DFT results

crystal, space group, case, method, remark, result
CoNiSi4(11-20) slab, R-3m, 3.8 Å thin film, SevenNet-0 (machine-learned potential), -, E_surf 1.1 J/m^2
Y4Hf3ZrO14, R-3m, -, PW91, doubtful: it includes the strain energy of another functional's geometry, formation energy -3.6 eV/atom
EuAl4, I4/mmm, "(100) surface, 4.3 Å film", PBE, -, largest local magnetic moment (spin contribution) 6.633 μB
LaHg, P4/mmm, "Ga dopant on a Hg site, doped at 1 in 16, biaxially strained by +3% in the (001) plane", r2SCAN, -, substitution energy -0.1 eV